DFT results

CoIn2Ni2 [I4mm] | PET-OMat-S (machine-learned potential) | E_f 0.0 eV/atom
BaCa2Sn [Cmcm] | AM05 (remark: doubtful: it includes the strain energy of another functional's geometry) | E_f -0.4 eV/atom
V2NbIr3 [P4/mmm] | DFT (r2SCAN) | E_f -0.6 eV/atom
BaGa2B2O7 [R32] | DFT (r2SCAN) | E_f -2.5 eV/atom
Hf3S5Se [Cm] | PET-MAD-S 1.6+D3(BJ) (machine-learned potential) | E_f -1.8 eV/atom
Ge5SSe4 [I4/m] | PET-OMat-S (machine-learned potential) | E_f -0.2 eV/atom
MgAl2Se2S2 [C2] | DFT-PBEsol | E_f -1.1 eV/atom
Nb8Ag [I4/mmm] | SevenNet-0 (machine-learned potential) | E_f 0.1 eV/atom
SrI2 [P63/mmc] | hybrid DFT (HSE06) | E_f -1.7 eV/atom [lab value: SrI2 (Pbca): formation enthalpy = -135.5 kcal/mol (298 K)]
HfZrTiN3 [P21/m] | optB88-vdW (remark: doubtful: it includes the strain energy of another functional's geometry) | E_f -2.0 eV/atom
LaAg3AuSi2 [Amm2] | DFT-PBEsol | E_f -0.4 eV/atom
SnGeP2 [I-42d] | DFT (r2SCAN) | E_f 0.2 eV/atom